Computed values

crystal & symmetry & system & theory & remark & result \\
\hline
ZnFeSnO$_4$ & Imma & (101) slab, terminated by Zn over 4 O & r2SCAN meta-GGA & - & work function φ 4.62 eV \\
BaMgTe2O7 & Ama2 & F on O's site, site 8c at 0.01 0.34 0.81 & r2SCAN with HSE06 band edges & - & (+/-) transition level above the valence band 2.65 eV; (+/-) transition level below the conduction band 1.16 eV \\
AgP$_2$ & P2$_1$/c & (100) slab, terminated by Ag over P & r2SCAN meta-GGA & - & specific surface energy 0.38 J/m^2 \\
chalcopyrite CuAlS$_2$ & - & (102) slab, terminated by CuAlS$_2$ over CuAlS$_2$ & r2SCAN meta-GGA & - & energy of filled surface states above the top of the valence band 0.38 eV; depth of empty surface states below the conduction band minimum 0.77 eV; direction-averaged surface stress (tensile positive) 0.3 N/m \\
Ba$_5$SnTe$_6$ & C2/m & native tellurium interstitial & r2SCAN+rVV10 with HSE06 band edges & further charges may be stable & (0/2-) transition level above the valence band 1.85 eV; (0/2-) transition level below the conduction band 0.45 eV \\
Sr6TiO8 & Fm-3m & Ho on Sr's site & r2SCAN with HSE06 band edges & further charges may be stable & zero-phonon line for hole capture in charge state 0 3.59 eV; relaxation energy E$_{rel}$ (hole capture, initial charge 0) 1.18 eV; mean phonon energy E$_{ph}$ for capture of a hole by the 0 charge state 54 meV; lower bound on the Huang–Rhys factor S for hole capture in charge state 0 22.1; classical NMP hole-capture barrier (initial charge state 0) 1.22 eV; emission peak energy for radiative hole capture in charge state 0 2.40 eV \\
SrScSi$_4$N$_7$ & P6$_3$mc & (10$\bar{1}$0) slab, terminated by N over SrSi (out of SrScSi), 2 N, Sc (out of SrScSi), 2 Si, 2 N and Si$_2$N$_3$ & r2SCAN meta-GGA & - & outward shift δz of outer N atoms with respect to mid-slab -0.05 Å \\
(001) SrLaGaS4 surface & P2_1/m & terminated by Sr over S & r2SCAN+rVV10 & - & outward shift δz of outer Sr atoms with respect to mid-slab -0.31 Å \\
BiIn$_3$S$_4$ & Cc & bismuth-on-indium antisite, position 4a, x/a = 0.03, y/b = 0.39, z/c = 0.78 & r2SCAN+rVV10 with HSE06 band edges & further charges may be stable; From another starting structure this defect rearranged the whole cell, so a lower form exists, its energies are upper limits, and its levels may be wrong & (2+/0) transition level above the valence band 0.78 eV; (2+/0) transition level below the conduction band 0.42 eV \\
ordered Mg$_{0.2}$Cd$_{0.8}$S & R3m & substitutional thulium impurity at the cadmium site, position 3a, x/a = 0, y/b = 0, z/c = 0.8 & r2SCAN+rVV10 with HSE06 band edges & 4f levels left out & (+/0) donor level above the valence band 2.35 eV; (+/0) donor level below the conduction band 0.04 eV \\
CaBiO3 & P21/c & (010) surface, ending in O over O and CaO & r2SCAN meta-GGA & - & outward shift δz of outer O atoms with respect to mid-slab -0.54 Å \\
SrCaMgSbP & Cmc2$_1$ & (010) slab, terminated by Sr over P & r2SCAN+rVV10 & - & outward shift δz of outer Sr atoms with respect to mid-slab -0.34 Å \\
CaV2O6 & C2/m & Li on Ca's site, in the growth that favours it most & r2SCAN with HSE06 band edges & further charges may be stable & E$_f$(q = 0, E$_F$ = E$_{VBM}$) 2.31 eV; E$_f$(q = -1, E$_F$ = E$_{VBM}$) 3.36 eV \\
NZP-type BaZr$_4$(PO$_4$)$_6$ & - & native barium interstitial & r2SCAN with HSE06 band edges & further charges may be stable & photoluminescence linewidth at 300 K for recombination of a valence-band hole with the defect in charge state +1 0.58 eV \\
CuAu-ordered Ga2SbAs & P-4m2 & Mg on Ga's site, in the growth that favours it most & r2SCAN+rVV10 with HSE06 band edges & further charges may be stable & E$_f$(q = -1, E$_F$ = E$_{VBM}$) 0.88 eV \\
Sr$_3$SiO$_5$ & I4/mcm & (100) slab, terminated by Sr over 2 O & r2SCAN meta-GGA & The ionisation energy lies outside the usual range, so it may be wrong & outward shift δz of outer Sr atoms with respect to mid-slab -0.34 Å \\